Simulation summary

Within r2SCAN, LaZn2Sn2 (space group I4/mmm, tetragonal) is found to have a lightness in the CIE L*a*b* color space of 80, a CIELAB a* (+ red, − green) of -1, a b* (CIELAB color) of -2 and a chroma (C*ab) of 2.

CsNaAu (space group I4/mmm) was studied in r2SCAN, where its lightness in the CIE L*a*b* color space equals 50, its CIELAB a* (+ red, − green) equals 38, its b* (CIELAB color) equals -12 and its chroma (C*ab) equals 39.

Zr12Zn3In (space group P4/mmm) was studied in r2SCAN, where its lightness in the CIE L*a*b* color space equals 81, its CIELAB a* (+ red, − green) equals 1, its b* (CIELAB color) equals 6 and its chroma (C*ab) equals 6.

Within r2SCAN, Mn6Sn2CN (space group P4/mmm, tetragonal) is found to have a lightness in the CIE L*a*b* color space of 74, a CIELAB a* (+ red, − green) of 1, a b* (CIELAB color) of 4 and a chroma (C*ab) of 4.

Within r2SCAN, Hf4GaP (space group P4/mcc, tetragonal) is found to have a lightness in the CIE L*a*b* color space of 76, a CIELAB a* (+ red, − green) of 1, a b* (CIELAB color) of 2 and a chroma (C*ab) of 2.

Within r2SCAN, YRhPdGe2 (space group P4/nmm, tetragonal) is found to have a lightness in the CIE L*a*b* color space of 76, a CIELAB a* (+ red, − green) of 2, a b* (CIELAB color) of 5 and a chroma (C*ab) of 5.

LiGe (space group I41/a, tetragonal) was studied in r2SCAN, where its lightness in the CIE L*a*b* color space equals 77, its CIELAB a* (+ red, − green) equals -1, its b* (CIELAB color) equals 2 and its chroma (C*ab) equals 2.

Within r2SCAN, Pd2Pt3Zn (space group Fddd, orthorhombic) is found to have a lightness in the CIE L*a*b* color space of 86, a CIELAB a* (+ red, − green) of 1, a b* (CIELAB color) of 4 and a chroma (C*ab) of 4.

La3Rh7As4 (space group C2/m, monoclinic) was studied in r2SCAN, where its lightness in the CIE L*a*b* color space equals 76, its CIELAB a* (+ red, − green) equals 2, its b* (CIELAB color) equals 3 and its chroma (C*ab) equals 4.

Zr5O2 (space group C2/c) was studied in r2SCAN, where its lightness in the CIE L*a*b* color space equals 76, its CIELAB a* (+ red, − green) equals -1, its b* (CIELAB color) equals 1 and its chroma (C*ab) equals 2.

Ca2Ru2GeSi (space group P4mm, tetragonal) was studied in r2SCAN, where its lightness in the CIE L*a*b* color space equals 72, its CIELAB a* (+ red, − green) equals -3, its b* (CIELAB color) equals 9 and its chroma (C*ab) equals 10.

Within r2SCAN, Zr3Cu2Zn9 (space group Immm) is found to have a lightness in the CIE L*a*b* color space of 77, a CIELAB a* (+ red, − green) of 0.00, a b* (CIELAB color) of 4 and a chroma (C*ab) of 4.